DFT results

B20 CrGe in P213, (110) surface by PBEsol → work function 4.80 eV
Sr2Rh3Sn in R-3m, (01-12) surface by r2SCAN → work function 3.18 eV